First-principles data

At the r2SCAN level, rhombohedral TaCuO₃ (R-3, #148) shows a density ρ of 8.40 g/cc, a formation energy ΔEcp relative to the most competing phases of 146 meV/atom and an E_coh of 6.25 eV/atom.
At the r2SCAN level, a (110)-oriented surface of cubic W₃Y₂O₁₂ (P2₁3, #198) (remark: perhaps lowered by a distortion) shows an E_surf of 0.7 J/m2.
According to r²SCAN+rVV10, Cd2Al4Cr6Te15 (P31m) has a volume per atom of 29 Å3/atom.
At the r2SCAN level, a (215)-oriented surface of tetragonal Mo₂W₂Ta (P4/nmm, #129) shows an E_vac − EF of 4.1 eV.
According to r2SCAN, Fe2TiSi (Fm-3m) (gap: G0W0, wavelength: 589, thickness: 500) has a calculated Kane parameter Ep for the transition across the lowest direct bandgap of 1.04 eV.
According to r2SCAN, orthorhombic Mg₃SeS₂ (Immm, #71) has a net magnetic moment μ of 0.0 μB per atom.
According to r2SCAN, Na2MgAl10O16F2 (P3m1) has a calculated electronic band gap of 4.7 eV.
According to r2SCAN, cubic Nb₃ScC₃ (Pm-3m, #221) has a volume per atom of 13 Å3/atom.
According to RPBE, tetragonal PdSe (P4₂/m, #84) (slab: large) has a DFT-RPBE adsorption energy E_ads of H of 0.02 eV, a DFT-RPBE CO adsorption energy of -0.70 eV and a RPBE ΔΔE_ads (H − CO) of 0.72 eV.
According to r²SCAN+rVV10, rhombohedral In₃Se₄S (R-3m, #166) (remark: the magnetic order is undecided) has a largest atom-resolved magnetic moment of 0.31 μ_B, a magnetisation μ0M of 0.00 T, an absolute DOS spin polarization at EF of 0.00 % and a FM stabilisation energy against the most favourable competing order of -1 meV per magnetic atom.
According to r2SCAN, rhombohedral KBe₂BO₃F₂ (R32, #155) has a net magnetic moment μ of 0.0 μB per atom.
According to r2SCAN, the (130) surface of Y2AlSi2 (Immm) has an E_surf of 1.3 J/m2.
At the HSE06 level, Cu2Ga4(NH3)2Se7 (Imm2) shows a calculated electronic band gap of 0.1 eV.
At the r2SCAN level, a (10-17)-oriented surface of rhombohedral NiB₄ (R-3m, #166) (non-spin-polarized) shows an E_surf of 2.2 J/m2.
At the r2SCAN level, the (102) surface of NaCaPd8Al2 (P4/nmm) shows an E_surf of 1.2 J/m2.
According to r2SCAN, trigonal Si₂₅C₂₃ (P3m1, #156) has a bulk modulus B0 of 216 GPa.